| Formula | Symmetry | Case | Functional | Remark | Result |
|---|---|---|---|---|---|
| hcp Mg | P6_3/mmc | - | MS-B86bl | - | density of electronic states g(E) within roughly 0.2 eV on either side of the Fermi level 0.379 states/eV per atom; avg. Fermi velocity v_F 9.213 10⁵ m/s; direction-averaged ω_p 7.203 eV; unscreened plasma energy in the basal plane 6.859 eV; ω_p ∥ c 7.844 eV; (ρλ)_avg over directions 10.38 10⁻¹⁶ Ω m² |
| rhombohedral C1 Ga1 Y2 | R-3m | - | HSE06 | - | density of electronic states g(E) within roughly 0.2 eV on either side of the Fermi level 0.467 states/eV per atom; avg. Fermi velocity v_F 3.941 10⁵ m/s |
| tetragonal Er2 In1 O1 Sc1 | P4/mmm | - | PBEsol+SOC | - | density of electronic states g(E) within roughly 0.2 eV on either side of the Fermi level 2.618 states/eV per atom; largest atomic spin magnetic moment 2.284 Bohr magnetons; maximum on-site orbital magnetic moment (absolute value) 3.437 Bohr magnetons |
| tetragonal Al1 Cu1 V1 | I4mm | in the TaCuAl lattice | HSE06 | - | density of electronic states g(E) within roughly 0.2 eV on either side of the Fermi level 0.426 states/eV per atom; avg. Fermi velocity v_F 4.326 10⁵ m/s |
| monoclinic ordered ZrS0.5SeTe0.5 | Cm | -1.5% axial strain in the [010] direction | rVV10 | - | density of electronic states g(E) within roughly 0.2 eV on either side of the Fermi level 0.133 states/eV per atom; strain-induced change in total energy 1.672 meV/atom; σ_uniaxial (tensile > 0) -1.236 GPa |
| orthorhombic B1 Co1 | Pnma | (010) in-plane biaxial strain of +1.5% | r²SCAN | - | density of electronic states g(E) within roughly 0.2 eV on either side of the Fermi level 0.246 states/eV per atom; strain-induced change in total energy 5.489 meV/atom; ⟨σ_∥⟩ (tension positive) 7.393 GPa |
| trigonal Nb1 S3 Te1 Ti1 | P3m1 | - | AM05+SOC | - | density of electronic states g(E) within roughly 0.2 eV on either side of the Fermi level 0.775 states/eV per atom |
| orthorhombic Al2 In1 | Pmmn | in the Mg2In lattice | PBEsol | - | density of electronic states g(E) within roughly 0.2 eV on either side of the Fermi level 0.493 states/eV per atom; direction-averaged ω_p 9.745 eV; (ρλ)_avg over directions 6.879 10⁻¹⁶ Ω m² |
| cubic Cr1 Ru1 Ta2 | Fm-3m | - | PBEsol | - | density of electronic states g(E) within roughly 0.2 eV on either side of the Fermi level 0.312 states/eV per atom; avg. Fermi velocity v_F 4.423 10⁵ m/s |
| tetragonal Ge1 Hf1 N2 O1 | I4mm | in the HfZrN2O lattice | WC | - | density of electronic states g(E) within roughly 0.2 eV on either side of the Fermi level 0.072 states/eV per atom |
| tetragonal Cr1 Ni5 | P4/mmm | - | r²SCAN+rVV10 | - | density of electronic states g(E) within roughly 0.2 eV on either side of the Fermi level 1.139 states/eV per atom; DOS spin polarization near E_F -37.26 %; largest atomic spin magnetic moment 0.828 Bohr magnetons |
| tetragonal Ca1 La2 Zn1 | P4/mmm | (100) in-plane biaxial strain of +1.6% | MS-PBEl | - | density of electronic states g(E) within roughly 0.2 eV on either side of the Fermi level 1.081 states/eV per atom; avg. Fermi velocity v_F 2.504 10⁵ m/s; strain-induced change in total energy 1.974 meV/atom; ⟨σ_∥⟩ (tension positive) 0.627 GPa |
| WPd3 | I4/mmm | -1% uniaxial strain along [110] | WC | - | density of electronic states g(E) within roughly 0.2 eV on either side of the Fermi level 0.649 states/eV per atom; avg. Fermi velocity v_F 3.926 10⁵ m/s |
| hexagonal Au1 Nd2 Si2 Zn1 | P-6m2 | under an applied pressure of 4 GPa | optB88-vdW+U+SOC | - | density of electronic states g(E) within roughly 0.2 eV on either side of the Fermi level 0.665 states/eV per atom; largest atomic spin magnetic moment 2.862 Bohr magnetons; maximum on-site orbital magnetic moment (absolute value) 0.002 Bohr magnetons |
| trigonal Hf1 Pt1 S1 Se3 | P3m1 | - | LDA | - | density of electronic states g(E) within roughly 0.2 eV on either side of the Fermi level 0.128 states/eV per atom |
| orthorhombic Co2 Fe3 Pt1 | Cmmm | - | PBEsol | doubtful | density of electronic states g(E) within roughly 0.2 eV on either side of the Fermi level 1.124 states/eV per atom; DOS spin polarization near E_F -43.06 % |